GGA-PBEsol gives tantalum-site yttrium in cubic KTaO3 [Pm-3m] (1 in 7) a net spin moment of the cell of 1.999 μB and a largest spin moment on one atom of 0.100 μB.
HSE gives a (100)-oriented surface of orthorhombic HgS [Pmmn] (8.4 Å film) a surface energy of 0.17 J/m2.
SOGGA predicts that PbCGe2Si6 [Cm] has an energy of formation of 0.25 eV/atom.
GGA-PBEsol gives orthorhombic CoAsO4 [Imma] an energy of formation of -1.17 eV/atom.